TiSeTe, nanosheet
functional: DFT (PBE)
remark: doubtful: differences from other cells or methods may come from unequal k-meshes, smearings or other settings
mean in-plane Young's modulus of the sheet: 49.51 N/m